crystal, space group, system, functional, remark, result
hydrogenated a-Si containing 10 atomic percent hydrogen (represented by H12Si108), -, one N2 molecule, r2SCAN+rVV10, "not checked against measurements; a learned potential made the glass; for the intact gas, which may also react with the glass; may be too low, as a cell with no path isn't counted; in some cells the gas is partly an ion, which semilocal DFT favours", "median E_a for permeation (highest transition state on the easiest route through the glass vs. the free gas, n = 3 cells) 2.55 eV; median ZPE-corrected permeation barrier over 3 cells, from the free gas to the highest point of the easiest path through the amorphous network 2.60 eV; overall diffusion barrier along the optimal minimum-energy path (MEP) through the glass, referenced to the lowest-energy site (3-cell median) 2.12 eV; diffusion activation barrier E_D with zero-point vibrational energy (deepest well to the highest point on the easiest path through the amorphous matrix, median for 3 cells) 2.13 eV"
BH2Cl* dissociation to BH2* + Cl* at the (111) surface of rhodium, -, -, rev-vdW-DF2, not checked against measurements, "surface reaction energy ΔE, each adsorbate in its own cell -0.38 eV"
Ru substituting for Al at the RuAl(110)/Ta-terminated WC-type TaN(0001) coincidence interface, -, "TaN strained 1.6% and -0.5% to fit a 6:10 surface-cell match at 24.7°, antisite density one per 1.51 nm²", DFT (PBEsol), "the same calculation in r2SCAN missed its lab check; an idealized interface, with no sites tried inside the TaN; the conductor would break within itself first", Rice–Wang change in the work of separation per antisite atom on the RuAl fracture surface (negative if embrittling) 0.91 eV
single O2 molecule in an interstitial position in amorphous 2:1 Ga-Zn oxide, -, "at a site beside a void where it rests at charge 0 as a triplet O2 molecule, with O bonded to Zn at 2.34 Å, Zn at 2.48 Å, and O bonded to Zn at 2.37 Å, Fermi level at the conduction band minimum, against O2 gas", hybrid DFT (HSE06), "a learned potential made the glass; not checked against measurements, and a related check on crystals missed; without dispersion; one site in one model; includes a lasting rearrangement of the glass", formation energy of the defect in the 0 charge state 1.15 eV; formation energy of the defect in the -1 charge state -0.46 eV; formation energy of the defect in the -2 charge state -1.21 eV
bare Pt(111), -, "MoCl5 adsorbed, 1.07 nm² cell", r2SCAN+rVV10, includes a change of the surface's moments; its electronic state is in doubt, "shortest adsorbate–surface Mo–Pt distance (Mo of the adsorbate, Pt of the surface) 2.50 Å; shortest adsorbate–surface Cl–Pt distance (Cl of the adsorbate, Pt of the surface) 2.38 Å; relative lengthening of the molecule's most elongated Mo-Cl bond upon adsorption 17 %; adsorbate net charge from Bader analysis -0.37 e"
MgO (magnesium oxide), "Fm-3m, cubic", "pair made of a vacant Mg site and a H interstitial defect, charge 0, spin 1/2, about C4v symmetry, nucleus: Mg with 6 O at 2.04 to 2.15 Å, 2.14 Å from the atom with the most spin, mean of 4 alike", DD-PBE0 on HSE06 geometries, "HSE06, which gave the structure, may spread the hole too far", ²⁵Mg nuclear quadrupole coupling constant 3.85 MHz; net spin within the atom's Voronoi cell -0.005 electrons
ruthenium incorporated at one Si lattice site 1.9 Å beneath the PtSi(011) surface (Si-terminated), -, "c > a > b cell setting, Ru does not stay on the site when relaxed", r2SCAN+rVV10 on rescaled rev-vdW-DF2 geometries, "the same calculation in rev-vdW-DF2 missed its lab check on pure metals; a whole plane shifted sideways, so it may depend on the slab's size; metastable, as a structure with a displaced host atom lies lower", "substitutional formation energy E_form (Ru supplied by solid ruthenium, Si removed to solid silicon) 2.29 eV; energy of segregation from the corresponding site 5.1 Å deep to this site (negative if favorable) -0.35 eV"
"Si(100)-(2×1):H, one H per surface dimer atom", -, "reaction Si-H* + Hf(MeCp)2Me(OMe) → Si-Hf(MeCp)2(OMe)* + CH4 (ligand exchange on a hydrogen-ended surface), lateral cell area of 1.18 nm²", r2SCAN+rVV10, not checked against measurements; includes a rearrangement after desorption, E_des (product) -0.46 eV
gaseous TaF2⁻, -, "triplet, anion of: tantalum difluoride", ωB97X-D3(BJ), a ground state's spin is unsure, zero-point energy 0.084 eV
"Pca2_1 ZrO2:(La,Ce) with 12.5% La and 6.25% Ce on the cation sublattice and 3.12% charge-compensating V_O on the O sublattice", -, "no applied stress, one SQS realization with cell contents Zr26La4Ce2O62", DFT (r2SCAN), not checked against measurements; the polar phase is strongly distorted, K_VRH 190 GPa; polycrystalline shear modulus in the Hill approximation 81 GPa
P4mm BaTiO3(001) slab between two RuO2-terminated SrRuO3(001) electrodes held at the same potential, -, "17 cation planes thick, ending in BaO, cubic perovskite SrRuO3 strained to fit the film, abrupt single-domain model, with Sr in place of all the outermost cations at its top interface, polarized toward the top interface", PBEsol with a finer k-mesh on r2SCAN+rVV10 geometries, the same calculation in HSE06 missed its lab check; sensitive to spin; a band edge may be pinned at the Fermi level, electron Schottky barrier height with polarization pointing away from the interface 0.79 eV; electron barrier Φ_e at the interface with positive bound polarization charge 0.13 eV; E_F − E_V at the interface that the polarisation points away from 1.01 eV; p-type SBH (polarization into the interface) 1.68 eV
free pair of neutral argon and cadmium atoms, -, "lowest-energy state found, with respect to the isolated atoms", scalar-relativistic LDA, not checked against measurements, interatomic potential at 3.5 Å -0.041 eV